Simulation summary

Task: estimate the r²SCAN+rVV10 result for Pca2₁ ZrO2 with 6.25% Gd on cation sites, compensated by vacancies on 1.56% of O sites (stress-free, one quasi-random Zr30Gd2O63 cell, single domain, axis 1 the long one and 3 along the polarization as counted from fluorite) (remark: not checked against measurements).
Answer: d33 -2.0 pm/V, d31 0.2 pm/V, d32 -3.9 pm/V, d15 -0.4 pm/V, d24 11.3 pm/V and effective piezoelectric coefficient d33,f of a clamped film along c -3.26 pm/V

Q: What does HSE06 give for wurtzite Al0.67Sc0.33N with 8.33% Mg on the cation sublattice and 8.33% O on the anion sublattice (stress-free, one quasi-random Al28Sc16Mg4N44O4 cell, single domain) (remark: the same calculation in r2SCAN+rVV10 missed its lab check)?
A: The d33 is 34.2 pm/V, the d31 is -11.9 pm/V, the d15 is -2.1 pm/V and the effective piezoelectric coefficient d33,f of a clamped film along c is 16.54 pm/V.

Q: What does r2SCAN give for wurtzite GaN with 2.08% Mg on the cation sublattice and 2.08% O on the anion sublattice (stress-free, one quasi-random Ga47MgN47O cell, single domain) (remark: the same calculation in r2SCAN+rVV10 missed its lab check)?
A: The d33 is 2.6 pm/V, the d31 is -1.4 pm/V, the d15 is -3.0 pm/V and the effective piezoelectric coefficient d33,f of a clamped film along c is 1.93 pm/V.

Task: estimate the LDA result for wurtzite AlN alloyed with Be and Si at 8.33% and 8.33% of the cation sites, respectively (stress-free, one quasi-random Al40Be4Si4N48 cell, single domain) (remark: the same calculation in r2SCAN+rVV10 missed its lab check).
Answer: d33 5.8 pm/V, d31 -2.4 pm/V, d15 -2.7 pm/V and effective piezoelectric coefficient d33,f of a clamped film along c 4.37 pm/V

Q: What does r²SCAN+rVV10 give for wurtzite GaN alloyed with Mg and Zr at 12.5% and 12.5% of the cation sites, respectively (stress-free, one quasi-random Ga36Mg6Zr6N48 cell, single domain) (remark: this method missed its lab check)?
A: The d33 is 9.6 pm/V, the d31 is -3.7 pm/V, the d15 is -3.5 pm/V and the effective piezoelectric coefficient d33,f of a clamped film along c is 6.42 pm/V.

Task: estimate the r²SCAN+rVV10 result for polar orthorhombic (Pca21) HfO2 with Lu on 12.5% of the cation sites and compensating vacancies on 3.12% of the O sites (stress-free, one quasi-random Hf28Lu4O62 cell, single domain, axis 1 the long one and 3 along the polarization as counted from fluorite) (remark: not checked against measurements).
Answer: d33 -1.0 pm/V, d31 2.4 pm/V, d32 -3.3 pm/V, d15 4.2 pm/V, d24 8.4 pm/V and effective piezoelectric coefficient d33,f of a clamped film along c -1.42 pm/V

Task: estimate the LDA result for Al-doped polar orthorhombic (Pca2_1) ZrO2 with Al on 6.25% of cation sites, compensating vacancies on 1.56% and uncompensated vacancies on 1.56% of the O sites (stress-free, one quasi-random Zr30Al2O62 cell, single domain, axis 1 the long one and 3 along the polarization as counted from fluorite) (remark: not checked against measurements; uncertain, as one strain is very soft).
Answer: d33 -2.8 pm/V, d31 0.5 pm/V, d32 -2.8 pm/V, d15 -2.0 pm/V and d24 13.4 pm/V

Q: What does r²SCAN+rVV10 give for O-doped wurtzite Al0.83Sc0.17N with O on 6.25% of anion sites and charge-compensating vacancies on 2.08% of cation sites (stress-free, one quasi-random Al39Sc8N45O3 cell, single domain) (remark: this method missed its lab check)?
A: The d33 is 12.4 pm/V, the d31 is -4.5 pm/V, the d15 is -2.6 pm/V and the effective piezoelectric coefficient d33,f of a clamped film along c is 8.26 pm/V.

Task: estimate the r²SCAN+rVV10 result for polar orthorhombic (Pca21) ZrO2 with Ga on 6.25% of the cation sites and F on 3.12% of the anion sites (stress-free, one quasi-random Zr30Ga2O62F2 cell, single domain, axis 1 the long one and 3 along the polarization as counted from fluorite) (remark: not checked against measurements).
Answer: d33 -2.3 pm/V, d31 -4.6 pm/V, d32 -3.0 pm/V, d15 -5.9 pm/V, d24 10.5 pm/V and effective piezoelectric coefficient d33,f of a clamped film along c -4.45 pm/V

Q: What does HSE06 give for Hf0.5Zr0.5O2:(La,Ta) in the polar Pca2₁ phase, on 3.12% and 3.12% of cation sites respectively (stress-free, one quasi-random Hf15Zr15LaTaO64 cell, single domain, axis 1 the long one and 3 along the polarization as counted from fluorite) (remark: not checked against measurements)?
A: The d33 is -1.9 pm/V, the d31 is -5.6 pm/V, the d32 is -1.6 pm/V, the d15 is -4.3 pm/V, the d24 is 6.6 pm/V and the effective piezoelectric coefficient d33,f of a clamped film along c is -3.77 pm/V.

Q: What does r2SCAN give for polar orthorhombic (Pca21) HfO2 with Lu on 6.25% of the cation sites and Ta on 6.25% of the cation sites (stress-free, one quasi-random Hf28Lu2Ta2O64 cell, single domain, axis 1 the long one and 3 along the polarization as counted from fluorite) (remark: not checked against measurements)?
A: The d33 is -1.5 pm/V, the d31 is -4.0 pm/V, the d32 is -1.7 pm/V, the d15 is -3.2 pm/V, the d24 is 6.9 pm/V and the effective piezoelectric coefficient d33,f of a clamped film along c is -3.17 pm/V.

Task: estimate the PBEsol result for Pca2₁ HfO2 with 18.8% Cr on cation sites, compensated by vacancies on 4.69% of O sites (stress-free, one quasi-random Hf26Cr6O61 cell, single domain, axis 1 the long one and 3 along the polarization as counted from fluorite) (remark: not checked against measurements; uncertain, as one strain is very soft).
Answer: d33 -4.5 pm/V, d31 -0.9 pm/V, d32 -1.6 pm/V, d15 -6.0 pm/V and d24 5.8 pm/V

Q: What does LDA give for polar orthorhombic (Pca21) ZrO2 with Ba on 9.38% of the cation sites and compensating vacancies on 4.69% of the O sites (stress-free, one quasi-random Zr29Ba3O61 cell, single domain, axis 1 the long one and 3 along the polarization as counted from fluorite) (remark: not checked against measurements; the polar phase is strongly distorted)?
A: The d33 is -3.0 pm/V, the d31 is 8.1 pm/V, the d32 is -5.3 pm/V, the d15 is 12.0 pm/V, the d24 is 5.8 pm/V and the effective piezoelectric coefficient d33,f of a clamped film along c is -2.16 pm/V.

Task: estimate the r2SCAN result for Pca2₁ HfO2 with 12.5% Pr on cation sites, compensated by vacancies on 3.12% of O sites (stress-free, one quasi-random Hf28Pr4O62 cell, single domain, axis 1 the long one and 3 along the polarization as counted from fluorite) (remark: not checked against measurements; the polar phase is strongly distorted).
Answer: d33 -0.7 pm/V, d31 -1.5 pm/V, d32 -1.1 pm/V, d15 1.5 pm/V, d24 8.8 pm/V and effective piezoelectric coefficient d33,f of a clamped film along c -1.45 pm/V

Q: What does r²SCAN+rVV10 give for wurtzite Al0.67Sc0.33N with 8.33% Ga on the cation sublattice (stress-free, one quasi-random Al28Sc16Ga4N48 cell, single domain) (remark: this method missed its lab check)?
A: The d33 is 21.4 pm/V, the d31 is -7.8 pm/V, the d15 is -2.5 pm/V and the effective piezoelectric coefficient d33,f of a clamped film along c is 11.63 pm/V.

Q: What does PBEsol give for wurtzite Al0.67Sc0.33N alloyed with Zn and Si at 8.33% and 8.33% of the cation sites, respectively (stress-free, one quasi-random Al24Sc16Si4Zn4N48 cell, single domain) (remark: the same calculation in r2SCAN+rVV10 missed its lab check)?
A: The d33 is 29.6 pm/V, the d31 is -10.7 pm/V, the d15 is -3.2 pm/V and the effective piezoelectric coefficient d33,f of a clamped film along c is 14.59 pm/V.

Q: What does HSE06 give for the polar o-phase of ZrO2 (space group Pca2_1) doped with Nb at 12.5% of cation sites and charge-balanced by vacancies on 3.12% of cation sites (stress-free, one quasi-random Zr27Nb4O64 cell, single domain, axis 1 the long one and 3 along the polarization as counted from fluorite) (remark: not checked against measurements)?
A: The d33 is -2.9 pm/V, the d31 is -16.9 pm/V, the d32 is -3.8 pm/V, the d15 is -8.6 pm/V, the d24 is 4.5 pm/V and the effective piezoelectric coefficient d33,f of a clamped film along c is -6.11 pm/V.

Task: estimate the LDA result for wurtzite GaN with 20.8% Sc on the cation sublattice (stress-free, one quasi-random Ga38Sc10N48 cell, single domain) (remark: the same calculation in r2SCAN+rVV10 missed its lab check).
Answer: d33 7.2 pm/V, d31 -3.1 pm/V, d15 -3.9 pm/V and effective piezoelectric coefficient d33,f of a clamped film along c 4.65 pm/V

Q: What does r²SCAN+rVV10 give for wurtzite GaN with Mg on 16.7% of the cation sites and Ta on 8.33% of the cation sites (stress-free, one quasi-random Ga36Mg8Ta4N48 cell, single domain) (remark: this method missed its lab check)?
A: The d33 is 4.8 pm/V, the d31 is -2.1 pm/V, the d15 is -3.3 pm/V and the effective piezoelectric coefficient d33,f of a clamped film along c is 3.41 pm/V.

Task: estimate the PBEsol result for wurtzite GaN with Ca on 4.17% of the cation sites and Zr on 4.17% of the cation sites (stress-free, one quasi-random Ga44Ca2Zr2N48 cell, single domain) (remark: the same calculation in r2SCAN+rVV10 missed its lab check).
Answer: d33 4.4 pm/V, d31 -2.0 pm/V, d15 -3.7 pm/V and effective piezoelectric coefficient d33,f of a clamped film along c 3.06 pm/V

Q: What does r2SCAN give for wurtzite GaN with 50% Gd on the cation sublattice (stress-free, one quasi-random Ga24Gd24N48 cell, single domain) (remark: the same calculation in r2SCAN+rVV10 missed its lab check; uncertain, as one strain is very soft)?
A: The d33 is 35.9 pm/V, the d31 is -17.9 pm/V and the d15 is -2.1 pm/V.

Task: estimate the r²SCAN+rVV10 result for wurtzite AlN alloyed with Be and Sn at 25% and 25% of the cation sites, respectively (stress-free, one quasi-random Al24Be12Sn12N48 cell, single domain) (remark: this method missed its lab check).
Answer: d33 7.0 pm/V, d31 -2.9 pm/V, d15 -2.4 pm/V and effective piezoelectric coefficient d33,f of a clamped film along c 5.06 pm/V

Q: What does PBEsol give for Pca2₁ Hf0.5Zr0.5O2 with 6.25% Ga on cation sites, compensated by vacancies on 1.56% of O sites (stress-free, one quasi-random Hf15Zr15Ga2O63 cell, single domain, axis 1 the long one and 3 along the polarization as counted from fluorite) (remark: not checked against measurements)?
A: The d33 is -1.4 pm/V, the d31 is -2.8 pm/V, the d32 is -2.8 pm/V, the d15 is -3.7 pm/V, the d24 is 13.5 pm/V and the effective piezoelectric coefficient d33,f of a clamped film along c is -3.17 pm/V.

Q: What does PBEsol give for Pca2₁ ZrO2 with 12.5% Nb on cation sites and 6.25% N on anion sites (stress-free, one quasi-random Zr28Nb4O60N4 cell, single domain, axis 1 the long one and 3 along the polarization as counted from fluorite) (remark: not checked against measurements)?
A: The d33 is -1.6 pm/V, the d31 is -3.4 pm/V, the d32 is -3.3 pm/V, the d15 is -4.5 pm/V, the d24 is 10.7 pm/V and the effective piezoelectric coefficient d33,f of a clamped film along c is -3.75 pm/V.

Q: What does r²SCAN+rVV10 give for Pca2₁ Hf0.5Zr0.5O2 with 3.12% La on cation sites and 1.56% F on anion sites (stress-free, one quasi-random Zr16Hf15LaO63F cell, single domain, axis 1 the long one and 3 along the polarization as counted from fluorite) (remark: not checked against measurements)?
A: The d33 is -2.7 pm/V, the d31 is -2.8 pm/V, the d32 is -2.2 pm/V, the d15 is -2.9 pm/V, the d24 is 7.8 pm/V and the effective piezoelectric coefficient d33,f of a clamped film along c is -4.31 pm/V.

Task: estimate the HSE06 result for wurtzite GaN alloyed with Mg and W at 37.5% and 12.5% of the cation sites, respectively (stress-free, one quasi-random Ga24Mg18W6N48 cell, single domain) (remark: the same calculation in r2SCAN+rVV10 missed its lab check).
Answer: d33 10.9 pm/V, d31 -3.2 pm/V, d15 -2.8 pm/V and effective piezoelectric coefficient d33,f of a clamped film along c 8.07 pm/V

Task: estimate the PBEsol result for polar orthorhombic Hf0.5Zr0.5O2 with Ti substituting for 25% of the cations (stress-free, one quasi-random Hf12Zr12Ti8O64 cell, single domain, axis 1 the long one and 3 along the polarization as counted from fluorite) (remark: not checked against measurements).
Answer: d33 -2.9 pm/V, d31 -15.5 pm/V, d32 -3.4 pm/V, d15 -15.7 pm/V, d24 11.5 pm/V and effective piezoelectric coefficient d33,f of a clamped film along c -6.25 pm/V

Q: What does PBEsol give for columnar-ordered Mg-substituted wurtzite ZnO (Mg on 50% of cation sites, filled columns parallel to the c axis) (stress-free, Zn24Mg24O48 cell, single domain) (remark: the same calculation in r2SCAN+rVV10 missed its lab check)?
A: The d33 is 16.5 pm/V, the d31 is -7.4 pm/V, the d15 is -10.5 pm/V and the effective piezoelectric coefficient d33,f of a clamped film along c is 8.18 pm/V.

Q: What does r2SCAN give for wurtzite Al0.83Sc0.17N with 16.7% In on the cation sublattice (stress-free, one quasi-random Al32Sc8In8N48 cell, single domain) (remark: the same calculation in r2SCAN+rVV10 missed its lab check)?
A: The d33 is 8.9 pm/V, the d31 is -3.7 pm/V, the d15 is -3.5 pm/V and the effective piezoelectric coefficient d33,f of a clamped film along c is 5.84 pm/V.

Task: estimate the r2SCAN result for wurtzite ZnO alloyed with Na and Ga at 4.17% and 4.17% of the cation sites, respectively (stress-free, one quasi-random Zn44Na2Ga2O48 cell, single domain) (remark: the same calculation in r2SCAN+rVV10 missed its lab check).
Answer: d33 11.9 pm/V, d31 -5.8 pm/V, d15 -12.8 pm/V and effective piezoelectric coefficient d33,f of a clamped film along c 5.93 pm/V

Task: estimate the PBEsol result for Pca2₁ HfO2 with 12.5% Sc on cation sites and 6.25% F on anion sites (stress-free, one quasi-random Hf28Sc4O60F4 cell, single domain, axis 1 the long one and 3 along the polarization as counted from fluorite) (remark: not checked against measurements).
Answer: d33 -1.5 pm/V, d31 -2.7 pm/V, d32 -2.0 pm/V, d15 -3.1 pm/V, d24 6.4 pm/V and effective piezoelectric coefficient d33,f of a clamped film along c -2.98 pm/V

Q: What does r2SCAN give for wurtzite GaN with 16.7% Nd on the cation sublattice (stress-free, one quasi-random Ga40Nd8N48 cell, single domain) (remark: the same calculation in r2SCAN+rVV10 missed its lab check)?
A: The d33 is 5.2 pm/V, the d31 is -2.6 pm/V, the d15 is -5.2 pm/V and the effective piezoelectric coefficient d33,f of a clamped film along c is 3.32 pm/V.